Calculated properties

Compound; Space group; System; Functional; Remark; Result
TaMo; Cmmm, orthorhombic; -; AM05; -; "density of states N(E) averaged over approximately E_F ± 0.2 eV 0.643 states/eV per atom; Fermi velocity averaged over the Fermi surface 7.182 10⁵ m/s"
Ga2AlAs3; I-4m2, tetragonal; -; PET-OMat-S (machine-learned potential); -; formation energy -0.38 eV atom⁻¹
Mg8S7Se; P3m1, trigonal; uniaxial [0001] strain of +1%; HSE06@PBE; -; computed lowest direct band-gap energy E_dir 3.649 eV
KLaSn2O6; I-42m, tetragonal; ε_biax = -0.75% in the (001) plane; PBEsol; -; out-of-plane strain normal to (001) 0.558 %
Y2Te2S; R-3m, rhombohedral; -; LDA; without LO-TO splitting; highest Γ-point phonon frequency 241 cm-1
TiSnS4; I-4, tetragonal; -; LDA; -; m_e* 0.60 m₀
SnGeS2; Pmn21; -; rVV10; without LO-TO splitting; highest Γ-point phonon frequency 294 cm-1
RhCo; R-3m, rhombohedral; -; vdW-DF2; doubtful: it includes the strain energy of another functional's geometry; formation energy 0.13 eV atom⁻¹
MoMnP2; P-3m1, trigonal; -; PBE; -; V/N 13.6 Å³/atom
Ga2Al3P4As; R3m, rhombohedral; -; PET-MAD-S 1.6 (machine-learned potential); -; "second-order elastic constant C44 40.49 GPa; Hill-averaged Poisson ratio 0.249; empirical Vickers hardness estimate 6.972 GPa; longitudinal sound speed in the polycrystalline material 6.441 km/s; transverse wave speed c_T in a polycrystalline solid 3.723 km/s; Debye temperature (elastic) 446.7 K"
copper(I) tetrafluoroborate (CuBF4); Cmcm, orthorhombic; lattice parameters set to NaBF4 values; PBE; -; m_e* 0.67 m₀
MgSn5O6; P4mm, tetragonal; ε_biax = -0.8% in the (001) plane; PBE+D3(BJ); -; computed E_gap 0.36 eV